{"compound": "amorphous InGaZnO4 (cooled at 3 K/ps)", "system": "O atom (bonded to 2 Ga and 1 Zn; 3.81 Å from the defect) at an O vacancy (charge 0; the missing O was bonded to 1 In, 1 Ga and 2 Zn; nearest metals Ga at 1.5 Å, Zn at 1.5 Å, In at 2.2 Å, Zn at 2.5 Å and Zn at 3.6 Å)", "method": "r²SCAN", "remark": "such values missed their lab check; a learned potential made the glass", "electric quadrupole coupling constant C_Q of the O-17 nucleus [MHz]": 5.10, "asymmetry η_Q of the quadrupole coupling tensor": 0.76}